Simulation summary

At the RPBE ΔSCF on r2SCAN+rVV10 geometries level, an N atom (in C6H15NSi; bonded to 2 C and Si) of reacted SiH3(NiPr2) (split into C6H15NSi (on Al and Ru) and 2 × H (on Ru)) on clean RuAl(110) surface (coverage 1.00 × 10¹⁴ cm⁻²) (remark: not checked against measurements; other products may be lower) shows a N 1s binding energy plus the adsorbate-free surface's work function, minus the 1s binding energy of N bonded to 2 C and Si in gaseous SiH3(NiPr2) of -0.74 eV.

At the r2SCAN ΔSCF on HSE06 geometries level, an N atom (bonded to 3 Si at 1.64 to 1.80 Å; 2.9 Å from the defect's centre; 4.3 Å into the amorphous Si3N4 from the interface at the Ga face (0001) of GaN) at an N vacancy (charge +1; 5.1 Å into the amorphous Si3N4 from the interface at the Ga face (0001) of GaN) in a stack of Si3N4/GaN (polar faces) (remark: atoms' shifts narrowly missed their lab check; one small model of the interface; includes a wider rearrangement of the stack; atoms move off their sites; includes this model's interface dipole; not converged with the cell's size) shows a N 1s XPS chemical shift relative to the average binding energy inside defect-free GaN of 0.78 eV.

At the PBEsol ΔSCF on r2SCAN geometries level, a Ge substitutional on Si (Ge_Si) in beta-silicon nitride (charge -2, atom: N with 2 Si at 1.69 Å and 1 Ge at 2.01 Å, 1.8 Å from the defect) (remark: such values missed their lab check) shows a N 1s binding energy shift with respect to the corresponding site in the pristine bulk of -2.04 eV and a N 1s XPS chemical shift vs. the mean of all nitrogen sites in the defect-free crystal of -1.95 eV.

According to PBEsol ΔSCF on r2SCAN+rVV10 geometries, an N atom (in H2MgN; bonded to 2 H and Mg) of the adsorbed product of the step O-Mg(C5H5)* + NH3 → O-Mg(NH2)* + CpH (earlier: MgCp2 binds at O-H and loses Cp as CpH) on α-cristobalite SiO2(101) slab with single (Q3) silanols at a coverage of 4.9 nm⁻² (coverage 0.61 × 10¹⁴ cm⁻²) (remark: not checked against measurements; the product may have lower forms) has a N 1s chemical shift referenced to the nitrogen atom bonded to 3 H in the free NH3 molecule of -3.08 eV.

According to HSE06 ΔSCF on r2SCAN+rVV10 geometries, an N atom (in C9H24HfN3; bonded to 2 C and Hf) of the adsorbed product of the step Hf(NEtMe)4 → Hf(NEtMe)3* + NEtMe* on unpassivated germanium (100) in the p(2×2) tilted-dimer structure (coverage 0.78 × 10¹⁴ cm⁻²) (remark: not checked against measurements; the product may have lower forms) has a N 1s core-electron binding energy (CEBE) relative to that of N with 2 C and one Hf as bonded neighbors in the free TEMAH molecule of 0.25 eV.

At the HSE06 ΔSCF level, an N atom (bonded to 4 Ga at 1.94 to 1.99 Å; 1.3 Å into the Al0.25Ga0.75N from the interface at the metal face (0001) of Al0.25Ga0.75N) in a stack of SiO2/Al0.25Ga0.75N (polar faces) (remark: atoms' shifts narrowly missed their lab check; one small model of the interface) shows a N 1s binding energy shift relative to the average inside the Al0.25Ga0.75N layer of -0.09 eV.

According to HSE06 ΔSCF, an N atom (bonded to 3 Ga at 1.99 Å and 2 Al at 2.02 to 2.29 Å; 5.0 Å from the defect's centre; 4.0 Å into the Al0.25Ga0.75N from the interface at the N face (000-1) of GaN) at an N vacancy (charge +3; 0.9 Å into the GaN from the interface at the N face (000-1) of GaN) in a stack of Al0.25Ga0.75N/GaN(0001) with the Al0.25Ga0.75N coherently strained to the substrate (remark: atoms' shifts narrowly missed their lab check; one small model of the interface; the alloy is an ordered stand-in) has a N 1s chemical shift relative to the same atom in the absence of the defect of 1.32 eV.

According to RPBE ΔSCF on r2SCAN+rVV10 geometries, an N atom (bonded to 2 H and C, and to Si of the surface) of intact adsorbed aniline on uncovered (111) face of CoSi2 with a terminal silicon–cobalt–silicon trilayer (coverage 0.91 × 10¹⁴ cm⁻²) (remark: not checked against measurements) has a core-level N 1s binding-energy shift (relative to N bonded to 2 H and C in gaseous aniline, after adding the adsorbate-free surface's work function) of 0.81 eV.